HSE06 on r2SCAN geometries run on amorphous Ga-Zn oxide (Ga:Zn = 5:1), O atom (bonded to 3 Ga at 1.89 to 1.97 Å), defect-free, quenched sample 4 (remark: such values missed their lab check; a learned potential made the glass; the sign means little, as η is near 1) finished: ¹⁷O QCC (C_Q) = -4.49 MHz
PBEsol ΔSCF on HSE06 geometries run on all-amorphous Al2O3-on-InGa3Zn2O8 stack, Al atom (bonded to 4 O at 1.73 to 1.86 Å; 1.9 Å from the defect's centre; 0.2 Å into the amorphous InGa3Zn2O8 from the interface) at N on O's site with added H (charge +4; spin moment 2 μB; 0.4 Å into the amorphous InGa3Zn2O8 from the interface) in a stack (remark: atoms' shifts narrowly missed their lab check; one small model of the interface; includes a wider rearrangement of the stack; an unsure alignment; the frozen core made Al's shifts 12% off in test molecules) finished: initial-state component of the Al 2p CLS vs. the same atom in the defect-free cell = 0.15 eV, final-state contribution to the Al 2p core-level shift relative to the same atom without the defect = 0.07 eV
HSE06 run on ordered Hf0.5Zr0.5O2 (Pc, no. 7), defect pair of Mg replacing Hf and a missing O atom (MgHf–VO), at an O site coordinated by 2 Hf and 1 Zr (mean distance 2.11 Å), magnetic moment 0 μB in charge state 0 and 1 μB in charge state -1 (remark: the host also self-traps holes; such values missed their lab check) finished: emission FWHM at 0 K for hole capture in charge state -1 = 0.52 eV
TASK run on near-interface H interstitial in the o-HfO2(100)/a-SiO2 stack, d = 6.4 Å from interface 1 into a-SiO2, bonding: 1 O (q = +1), 1 Si (q = -1) (remark: one site in one model; its depth differs with its charge; the same calculation in HSE06 missed its lab check) finished: ε(+1/-1) above the valence band of orthorhombic-phase HfO2 = 3.51 eV
r2SCAN run on F diffusion along a Σ9 symmetric tilt grain boundary in bcc W with (221) boundary plane and [1-10] tilt axis (remark: this method missed its lab check) finished: substitutional F energy relative to the most stable F site there = 0.00 eV
PBEsol run on polar orthorhombic (Pca21) ZrO2 with V on 3.12% of the cation sites and N on 1.56% of the anion sites, 0 GPa, Zr31VO63N quasirandom supercell, single configuration, single domain, 1-axis on the long axis, 3-axis on the polarization vector as defined from cubic fluorite (remark: not checked against measurements) finished: elastic constant C11 = 333 GPa, elastic constant C22 = 362 GPa, elastic constant C33 = 358 GPa, elastic constant C23 = 120 GPa, elastic constant C13 = 101 GPa, elastic constant C12 = 128 GPa
transition-state theory on PBEsol run on a single Au adatom at a B step (with a triangular microfacet) of Pd(111) (remark: the same calculation in r2SCAN+rVV10 missed its lab check on barriers; the program warned about an electronic state) finished: Γ_edge per path for hops along the step foot at 25 °C = 2900 s⁻¹, Γ_edge per path for hops along the step foot at 100 °C = 170000 s⁻¹, Γ_edge per path for hops along the step foot at 250 °C = 1.7e+07 s⁻¹, Γ_edge per path for hops along the step foot at 400 °C = 2.1e+08 s⁻¹
DD-PBE0 run on one added water molecule (whole or as two hydroxyls) in amorphous Ga-Zn oxide (Ga:Zn = 1:1), mean over sites beside voids (remark: a learned potential made the glass; not checked against measurements, and a related check on crystals missed) finished: energy change on splitting the molecule into two hydroxyl groups = -0.37 eV
r2SCAN+rVV10 run on As2Se3 in the amorphous state, one NO molecule, single-cell bottleneck, center-to-nearest-atom distance 1.96 Å in the pristine glass, closest approach 2.66 Å between N and Se (remark: a learned potential made the glass; the search can miss sites where the gas takes an electron or reacts) finished: diffusion jump length λ = 3.2 angstrom, largest shift in position of a glass atom from before to after the hop = 1.6 angstrom, ETS − E(shallower site) for that single hop at coarser settings = 0.17 eV, barrier height of that single hop above the lower of its two minima, at coarser numerical settings = 0.43 eV
LDA run on Y/Nb co-substituted Pca2₁ HfO2 (Y on 6.25% of cation sites, Nb on 6.25% of cation sites), (001) film, +2% biaxial strain, Hf28Y2Nb2O64 SQS cell, homogeneous polarization switching via Pbcm with O crossing the cation planes (remark: the same calculation in r2SCAN+rVV10 missed its lab check; real films switch at far lower fields) finished: Ec (intrinsic, max. path slope, forward) = 16.4 MV/cm, intrinsic coercive field from the maximum slope of the switching path, backward = 16.5 MV/cm
optB88-vdW//rev-vdW-DF2 run on formation of AlCl2* and Cl* from AlCl3* on the Al/Co-terminated CoAl(110) slab with Al preadsorbed at an areal density of 14.3 nm⁻², slab area 0.91 × 10⁻¹⁴ cm² per cell (remark: the same calculation in rev-vdW-DF2 missed its lab check on clean surfaces' barriers) finished: barrier height from the adsorbed reactant to the transition state = 0.15 eV, Ea,app (from the gas-phase reactant) = -2.22 eV
HSE06 ΔSCF on r2SCAN+rVV10 geometries run on bare monoclinic ZrO2(-111), surface O atom (bonded to 2 Zr, and to Ta of the adsorbate; 0.1 Å above the adsorbate-free surface's top heavy atom) beside intact adsorbed Ta(NMe2)5, coverage 0.75 per nm² (remark: its lab check passed, but had no case like this; partly dissociated, with a bond stretched by over 18%) finished: EB(O 1s) (adsorbate-free surface E_vac = 0, calibrated to one experimental line) = 534.98 eV, ΔEB(O 1s) relative to the substrate line = -0.19 eV
PBEsol ΔSCF on r2SCAN+rVV10 geometries run on monoclinic HfO2(001) hydroxylated to 7.6 bridged OH groups/nm², surface Hf atom (bonded to 6 O, and to O of the adsorbate; 1.2 Å below the adsorbate-free surface's top heavy atom) beside intact adsorbed N2O, surface coverage 0.95 nm⁻² (remark: its lab check passed, but had no case like this; less sure for a transition metal in a compound) finished: ΔEB(Hf 4f7/2) relative to the substrate line = 0.09 eV
PBEsol on HSE06 geometries run on bixbyite In2O3, defect pair of Si replacing In and Zn replacing In (SiIn–ZnIn), charge +1, spin 1/2, on the In site with 6 O at a mean 2.19 Å and the In site with 6 O at a mean 2.19 Å, about C1 symmetry, nucleus: Si with 4 O at 1.65 to 1.68 Å, part of the defect, 2.63 Å from the atom with the most spin (remark: a lower, rearranged state exists) finished: integrated spin magnetization in the atom's Voronoi volume = -0.005 electrons
PBEsol run on tetragonal (P42/nmc) Hf0.5Zr0.5O2 with Sc on 6.25% of the cation sites and P on 6.25% of the cation sites, stress-free, one quasi-random Hf14Zr14Sc2P2O64 cell (remark: not checked against measurements; the tetragonal cell is distorted, and is tetragonal only on average) finished: smallest pseudocubic lattice constant = 5.058 angstrom, median of the three pseudocubic lattice parameters = 5.084 angstrom, longest pseudocubic axis = 5.167 angstrom
HSE06 run on rock-salt PbSe (Fm-3m), Ba on Pb's site (remark: this method missed its lab check) finished: only thermodynamically stable charge state = 0.00 e
rev-vdW-DF2 run on adsorbed CH2C(CH)N on Co/Si-terminated CoSi2(110) (remark: this method missed its lab check) finished: formation energy (gas-phase references: CH4, NH3, H2) = 2.50 eV
r2SCAN run on anatase (TiO2), Cu replacing Ti (CuTi), net magnetization 4 μB (q = +1), 3 μB (q = 0) (remark: the same atoms are lower as another defect; the host itself traps this carrier about as well; this method missed its lab check) finished: transition level ε(+1/0) measured from the VBM = 0.13 eV, transition level ε(+1/0) measured down from the CBM = 2.39 eV
HSE06 run on wurtzite GaN (P6_3mc, no. 186), defect pair of P replacing N and P replacing N (PN–PN), charge +1, spin 1/2, about Cs symmetry, nucleus: Ga with 2 N at 1.87 Å and 2 P at 2.23 Å, 2.23 Å from the atom with the most spin (remark: this charge is never the stable one; the sign means little, as η is near 1) finished: ⁶⁹Ga quadrupole coupling constant = 37.6 MHz, EFG asymmetry parameter η = 0.92
r2SCAN run on V_Ga + H near the Si3N4/Al0.25Ga0.75N interface (polar faces), depth 3.2 Å in Al0.25Ga0.75N from interface 1 between metal-polar (0001) Al0.25Ga0.75N and Si3N4 (remark: one site in one model; not checked against measurements) finished: E_bind(H) w.r.t. H_i 5.8 Å into Al0.25Ga0.75N, positive if bound, EF = E_midgap of Al0.25Ga0.75N = 2.93 eV, E_bind(H) w.r.t. H_i 5.8 Å into Al0.25Ga0.75N, positive if bound, EF at CBM(Al0.25Ga0.75N) = 2.86 eV
harmonic transition-state theory on r2SCAN+rVV10//rev-vdW-DF2 run on the reaction CH* + O* → OH* + C* on Ir(100) (remark: the same calculation in rev-vdW-DF2 missed its lab check on barriers) finished: common logarithm of the rate constant of the forward reaction in s⁻¹ per site, at 200 °C and unit coverages = -2.8, common logarithm of the rate constant of the forward reaction in s⁻¹ per site, at 300 °C and unit coverages = -0.1, common logarithm of the rate constant of the forward reaction in s⁻¹ per site, at 400 °C and unit coverages = 1.8, log10(k_rev/s⁻¹) at 300 °C, per site at unit coverages = 0.0
r2SCAN + T-matrix and Boltzmann transport run on diamond cubic Si (Fd-3m), K on Si's site, neutral, 1 unpaired electron, K relaxed off the site, 1e20 defects/cm³ (remark: this method missed its lab check; leaves out scattering by the defect's spin or reorientation; rough, as an atom is too loosely held to be harmonic) finished: mean phonon-defect scattering rate τ⁻¹ at a frequency of 1 THz = 0.79 ns⁻¹, mean phonon-defect scattering rate τ⁻¹ at a frequency of 1.5 THz = 66 ns⁻¹, mean phonon-defect scattering rate τ⁻¹ at a frequency of 2 THz = 170 ns⁻¹, mean phonon-defect scattering rate τ⁻¹ at a frequency of 3 THz = 97 ns⁻¹, mean phonon-defect scattering rate τ⁻¹ at a frequency of 4 THz = 200 ns⁻¹, mean phonon-defect scattering rate τ⁻¹ at a frequency of 6 THz = 190 ns⁻¹
optB88-vdW on rev-vdW-DF2 geometries run on pristine TiC(100), ordered monolayer of the amine C8H19N (R-NH2 → RNH2*, R = octyl) (remark: this kind of calculation missed its lab check) finished: molecular areal density of lowest energy per molecule (candidates 3.57, 4.29 and 5.36) = 3.57 molecules/nm²
r2SCAN run on α-Al2O3 (R-3c), interstitial Ta, net spin 2 μB at charge -1 and 1 μB at charge -2, in a metastable form at charge -1 (remark: one charge is never the lowest (negative U); such energies were too low in their lab check) finished: vertical emission energy for radiative electron capture at charge state -1 = 0.73 eV, vertical optical ionization energy, electron to the conduction band, initial charge state -2 = 3.05 eV, photon energy of vertical emission on hole capture at charge -2, if radiative = 4.10 eV, E_abs for hole photoemission to the valence band from q = -1 (vertical) = 6.42 eV